According to LDA, scandium aluminum nitride (ScAlN2) (space group Cm, no. 8) (remark: doubtful: it relaxed to a cell whose proportions differ from the given one's by over 8%) has a hole eff. mass (directional harmonic avg.) of 0.514 m0 and an energy relative to the composition-weighted average of AlN and ScN in their P63mc forms of 119.0 meV/atom. At the PW91 level, Si6Sn3Ge2C (space group P3) (remark: doubtful: it includes the strain energy of another functional's geometry) shows an energy relative to the composition-weighted average of Si2SnGe and Si2SnC in their P31m forms of 29.72 meV/atom. At the LDA level, the (110) surface of zinc-blende SiGe (space group F-43m, no. 216) (5.9 Å film, hydrogen-capped) shows an electron affinity (EA) of 3.38 eV. According to RPBE, the (110) surface of FeRu intermetallic (space group P4/mmm, no. 123) (9.1 Å film) (remark: doubtful: it includes the strain energy of another functional's geometry) has a surface formation energy of 2.72 J m⁻². At the GGA-PBE level, indium gallium oxide (InGa3O6) (space group Cm, no. 8) shows a length of lattice vector a of 12.78 angstrom, a lattice parameter b of 3.173 angstrom, a lattice parameter c of 6.002 angstrom, a ρ of 5.878 g/cc, an average nearest-neighbor distance ⟨d_NN⟩ of 1.908 angstrom and a β (conventional cell) of 102.9 degrees. At the PBE+D3(BJ) level, a sheet of ZrSe3 (space group P21/m) (1 layer) shows an ionization potential of 5.20 eV. According to GGA-PBE, a sheet of WO2 (space group R3m) (1 layer) has an electron affinity (EA) of 5.32 eV. According to PBEsol+U, the (100) surface of chromium tin oxide (CrSnO4) (space group Cmmm, no. 65) (6.5 Å film) (remark: doubtful: it includes the strain energy of another functional's geometry) has a surface formation energy of 1.07 J m⁻². At the GGA-PBEsol level, the (10-10) surface of LiC6 (space group P6/mmm) (3.7 Å film) shows a surface formation energy of 3.85 J m⁻². At the LDA (VWN) level, the (010) surface of FeB-type HfSi (space group Pnma) (7.5 Å film) (remark: doubtful: it includes the strain energy of another functional's geometry) shows a surface formation energy of 2.21 J m⁻². At the PBE+D3 level, a neutral O interstitial (O_i) in TeSe (space group C2, no. 5) (36-atom cell, Se-rich) (remark: doubtful: it includes the strain energy of another functional's geometry) shows an E_form of -0.24 eV. According to GGA-PBE, L12 PtNi3 has a length of lattice vector a of 3.655 angstrom. In the lab, PtNi3 (Pm-3m) shows a = 3.65 Å (L1_2).